First-principles data

| compound | space group | functional | stiffness matrix element C44 [GPa] | Poisson's ratio (Voigt–Reuss–Hill average) | longitudinal sound velocity vl (polycrystalline) [km s⁻¹] | polycrystalline transverse sound velocity [km s⁻¹] | Debye temperature (elastic) [K] |
|---|---|---|---|---|---|---|---|
| LiBeP | #194 | PET-OMat-S (machine-learned potential) | 20.48 | 0.195 | 7.495 | 4.615 | 627.9 |
| La2PtCuGe2 | #187 | PET-OMat-S (machine-learned potential) | 27.95 | 0.350 | 3.697 | 1.775 | 209.7 |